Compound; Space group; System; Theory; Remark; Result; observed
(010) orthorhombic tungsten diphosphide surface; -; 22.3 Å slab; DFT (PBE); -; D(E) averaged from about 0.2 eV below to about 0.2 eV above E_F 0.283 states/eV per atom; -
(112̄0) ordered AlP₀.₅Sb₀.₅ surface; P3m1, no. 156; 18.4 Å slab; DFT-LDA; -; valence band maximum below the vacuum level 4.81 eV; -
GaAlO3; R3c; neutral Li interstitial, 40-atom cell, from the pure elements; DFT-LDA; doubtful: it includes the strain energy of another functional's geometry; formation energy E_f 1.54 eV; -
WMoS4; C2/m; sheet, 2 layers; SevenNet-l3i5+D3(BJ) (machine-learned potential); -; cleaving energy 0.56 J/m²; -
TiNbCuAl5; P4/mmm; neutral Nb-on-Ti antisite, 32-atom cell; r2SCAN meta-GGA; -; "average nearest-neighbor outward relaxation at the defect site 0.007 Å; largest displacement magnitude among host-lattice atoms 0.043 Å"; -
PtNiGeSi; Pmn21; -; DFT (PBE); -; D(E) averaged from about 0.2 eV below to about 0.2 eV above E_F 0.267 states/eV per atom; -
MgZnO2; P3m1; -; DFT (PBE); -; "lattice parameter along the a axis 3.300 Å; cell parameter along the c axis 5.209 Å"; -
ScNi2; Fd-3m; Fe substituting for Ni, 1 in 16; r2SCAN meta-GGA; -; "lattice parameter along the a axis 6.878 Å; average nearest-neighbor distance at the 6-coordinate dopant site 2.401 Å; atomic volume change ΔΩ/Ω_0 0.917 %"; -
BiSbTe3; -; neutral Te-on-Bi antisite in a sheet, 20-atom cell, from the pure elements; MACE-MPA-0 (machine-learned potential); -; formation energy E_f 1.10 eV; -
H₃La₄N₃; P2/m, no. 10; -; HSE06 hybrid DFT; -; computed band gap 2.02 eV; -
(110) tantala surface; Cmmm, no. 65; 11.1 Å slab; DFT (PBE); doubtful: it includes the strain energy of another functional's geometry; specific surface energy 0.60 J/m²; -
Li3Ag3Cl5Br; P3m1; Au substituting for Ag (site 1 of 3), 1 in 9; PBE+D3(BJ); -; "computed maximum gap around the Fermi energy 1.124 eV; computed electronic gap between occupied and empty levels 1.124 eV"; -
(0001) hcp cadmium metal surface; P6₃/mmc, no. 194; 15.9 Å slab; DFT (PBEsol); -; specific surface energy 0.55 J/m²; Cd (phase not stated): mean surface energy = 0.675 J/m² (563 to 573 K)
ordered CuCl₀.₅Br₀.₅; P2₁3, no. 198; neutral Br antisite on the Cl site, periodic cell with 32 atoms; DFT-LDA; -; "average nearest-neighbor outward relaxation at the defect site 0.097 Å; largest displacement magnitude among host-lattice atoms 0.112 Å"; -
(101̄0) hafnium mononitride surface; P6₃/mmc, no. 194; 5.4 Å slab; vdW-DF-C09; -; E_vac − E_F 3.41 eV; HfN (Fm-3m): work function = 3.7 eV
(111) cobalt surface; Fd3̄m, no. 227; 5.6 Å slab; DFT (PBEsol); -; computed band gap 0.00 eV; bulk Co (phase not stated): band gap = 0 eV (a metal, no gap)
AgI₄In; P2/m, no. 10; atomically thin sheet, 3 monolayers; PBE+D3(BJ); -; computed band gap 0.55 eV; -
ordered Cd₀.₇₅Zn₀.₂₅S; P3m1, no. 156; Ga on the Zn site, at a (0001) biaxial strain of -2.4% (ordered structure's axes), site fraction 1/4; SevenNet-l3i5+D3(BJ) (machine-learned potential); -; substitution energy E_sub 0.28 eV; -
CHfN₂Zr₂; P3m1, no. 156; Sn on the Zr site (next to 6 N), 1 out of 8; DFT (PBEsol); -; D(E) averaged from about 0.4 eV below to about 0.4 eV above E_F 0.296 states/eV per atom; -
CdHgSSe; R3m; (11-20) surface, 4.2 Å film; DFT (PBEsol); -; valence band maximum below the vacuum level 5.62 eV; -
ordered Ge₀.₈Si₀.₂; I4̄m2, no. 119; Al on the Ge site (site 2 of 5), 6.25% Al doping; DFT (PBE); -; "lattice parameter along the a axis 4.022 Å; cell parameter along the c axis 28.62 Å; average nearest-neighbor distance at the 4-coordinate dopant site 2.472 Å; atomic volume change ΔΩ/Ω_0 0.519 %"; -
BaO₆SnSrTi; I4̄, no. 82; Sb on the Ti site, 1 out of 4; PW91; doubtful: the moment doesn't fit the electron count, so bands are partly filled on this k-mesh; "computed maximum gap around the Fermi energy 2.111 eV; computed electronic gap between occupied and empty levels 0.000 eV"; -
ordered Sc₀.₅Al₀.₅N; P4̄m2, no. 115; -; DFT (PBE); -; "m_h* (harmonic average over directions) 1.946 m_0; max. Γ phonon freq. (computed cell) 650.5 cm^-1; mixing energy relative to AlN and ScN in the F4̄3m structure 106.2 meV/atom"; -
As₃I₃Te₂W₄; Pm, no. 6; atomically thin sheet, 2 monolayers; PBE+D3(BJ); -; "average nearest-neighbor distance 2.635 Å; out-of-plane distance between the outermost atoms 23.65 Å; average interlayer distance d 13.30 Å"; -
CoFe; Pm3̄m, no. 221; -; DFT (PBEsol); -; net spin moment 2.21 μ_B/atom; saturation moment per atom = 2.5 μB (0 K)
(010) pyrite palladium diselenide surface; -; 6.3 Å slab; r2SCAN meta-GGA; -; valence band maximum below the vacuum level 5.12 eV; -
ordered In₀.₂Al₀.₅Ga₀.₃Sb; Pm, no. 6; -; r2SCAN meta-GGA; doubtful: it includes the strain energy of another functional's geometry; formation enthalpy -0.23 eV/atom; -
HfTiO4; P321; -; DFT (PBEsol); -; max. Γ phonon freq. (computed cell) 978.9 cm^-1; -
Zr2PtSe2S4; -; sheet; HSE06@PBE; -; valence band maximum below the vacuum level 6.52 eV; -
ordered Sn₀.₁Si₀.₄Ge₀.₅; Cm, no. 8; neutral Si vacancy (site 2 of 4), relative to the pure elements, supercell of 30 atoms; PET-OMat-S (machine-learned potential); -; formation energy E_f 2.50 eV; -
Nb4As3P; C2; Se substituting for As (site 2 of 2), 1 in 12; r2SCAN+SOC; doubtful: it includes the strain energy of another functional's geometry; substitution energy E_sub -0.02 eV; -
(101̄0) cinnabar-type mercuric selenide surface; -; 9.8 Å slab; DFT (PBE); -; electron affinity 4.54 eV; -